Calculated properties

With r2SCAN+rVV10, we obtain for a free-standing (011) slab of polar orthorhombic (Pca21) Hf0.5Zr0.5O2 with 8 cation layers (c is the polar axis, cation planes alternate between Hf and Zr, added ion pairs (H⁺ on the negative surface, OH⁻ on the positive), 3 per 1×2 cell of 75 Å²) (remark: not checked against measurements; it may have no barrier to the lower form; only metastable) an effective coordination number CN_eff for cation plane 7, starting from the surface with positive polarization charge of 6.5 and an effective coordination number CN_eff for cation plane 8, starting from the surface with positive polarization charge of 5.3. With r2SCAN meta-GGA, we obtain for a Ga dangling bond (backed by two Sb and one O) near the interface of Al2O3 on Ga-terminated GaSb(001) (0.0 Å into the GaSb from interface 1, the upper cation-terminated (001) face of GaSb against Al2O3, Fermi level at the VBM of GaSb, against H2 molecules) (remark: one site in one model; not checked against measurements) a defect formation energy with the hydrogen-passivated site as the starting structure, charge +1 of 0.47 eV, a defect formation energy with the hydrogen-passivated site as the starting structure, charge 0 of 0.60 eV and a defect formation energy with the hydrogen-passivated site as the starting structure, charge -1 of 0.73 eV. Calculations on the P_Si–H complex near the Si(001)/Si4O5N2 interface (z = 1.0 Å into Si, with z = 0 at interface 1) with r2SCAN meta-GGA (remark: one site in one model; not checked against measurements) yield an energy of the passivation reaction with respect to free H2 molecules, for a Fermi level at the center of the Si bandgap (negative values exothermic) of -0.21 eV. Calculations on an In atom (neighbours O at 2.05, 2.08, 2.17 and 2.24 Å; H at 1.75 Å; nearest metal Ga at 3.14 Å; 1.75 Å from the defect) at an O vacancy with one H 3.4 Å away (charge -1; as H on metal; the missing O was bonded to 3 In and 1 Ga; the metals nearest to the vacant site are In at 1.5 Å, In at 2.0 Å, Ga at 2.2 Å, In at 3.3 Å and Ga at 3.6 Å) in amorphous indium-gallium oxide (1:1 In:Ga) with r2SCAN meta-GGA (remark: such values missed their lab check, which had only other elements; a learned potential made the glass; metals trap two of the electrons, and in HSE06 such forms are almost never as stable as charge +1) yield a ¹¹⁵In nuclear quadrupole coupling constant (C_Q) of -233 MHz and a ηQ of 0.49. Calculations on HF adsorbed on the Al-terminated RuAl(100) surface pre-covered by 14.9 F nm⁻² (1.07 nm² surface supercell) with RPBE//rev-vdW-DF2 (remark: the same calculation in rev-vdW-DF2 missed its lab check on clean surfaces; the surface itself rearranges) yield an adsorption energy E_ads (negative = bound) of -0.17 eV. With PW6B95-D3(BJ)//ωB97X-D3(BJ), we obtain for the exchange reaction SiH2I2(g) + Ga(CH3)3(g) → SiHI2CH3(g) + GaH(CH3)2(g) (remark: not checked against measurements) an enthalpy of reaction at 298 K of -23.4 kJ mol⁻¹. Calculations on the gas-phase protonolysis SiH2(N(CH3)2)(NH2) + NH3 → SiH(N(CH3)2)(NH2)2 + H2 with PBE0-D3(BJ)//ωB97X-D3(BJ) (remark: the same calculation in ωB97M-V missed its lab check on activation energies) yield an enthalpy barrier at 298 K with respect to the free reactants on the singlet potential energy surface of 116.6 kJ mol⁻¹. Calculations on initially bare tetragonal SrTiO3(001), TiO2-ended, after replacing 5.0 O per nm² by S (1.21 nm² cell) with r2SCAN+rVV10 (remark: a rebuilt layer, which a real surface needn't reach) yield a highest occupied energy level in the top half of the slab with respect to vacuum of -6.56 eV and a lowest unoccupied state in the upper half of the slab, referenced to the vacuum level of -4.66 eV. Calculations on the step Ru(acac)2(CO)2* → Ru(acac)(CO)2* + acac* on an Ru(10-15) slab carrying 10.6 preadsorbed B per nm² (1.69 nm² cell, acac: acetylacetonate) with rev-vdW-DF2 (remark: this method missed its lab check on clean surfaces' barriers; the barrier may be too high, as the path starts above the reactants' lowest state; the surface itself rearranges; the search may have missed a lower arrangement of the layer; the clean surface was searched harder than the layer; DFT didn't follow the whole path; it binds differently on the clean surface; the clean surface's value is doubtful) yield an ETS(covered) − ETS(clean), both relative to the gas phase of 1.08 eV. With r2SCAN meta-GGA, we obtain for rutile GeO2 (P42/mnm) doped with Ti on 2.08% of the Ge sites (7.5×10²⁰ cm⁻³) (neutral dopants in a periodic supercell, undoped r2SCAN lattice parameters) (remark: not checked against measurements) a direction-averaged linear strain of the lattice at zero stress of 0.090 %, a lattice strain Δc/c₀ at zero stress of 0.084 %, a strain ⊥ c expected on cell optimisation of 0.094 %, a (Δa/a)/N_dopant of 1.21 Å³ and a calculated bandgap shift caused solely by the dopants' lattice strain of -0.037 eV. With HSE06-D3(BJ) on r2SCAN+rVV10 geometries, we obtain for Br (one atom) on suspended graphene with a 21.8° tilt boundary of pentagons and heptagons (remark: r2SCAN+rVV10 missed the one such barrier measured; bonds of the sheet break open; a lower site may be missing; the atom probably desorbs more easily than it passes; partly strain, at r2SCAN+rVV10's lattice constant) an energy barrier from its landing spot through the sheet to the opposite side of 11.02 eV. With ωB97M-V/SMD//B3LYP-D4, we obtain for Si–O bond cleavage in Si(OH)2F-OSi(OH)3 (a cluster model of SiO2) by HF in aqueous solution (explicit solvation by 2 further H2O, 1 mol dm⁻³ etchant, by an associative mechanism) (remark: this method missed its lab check) a relative electronic energy of the product complex (separated reactants set to zero) of -53.4 kJ mol⁻¹.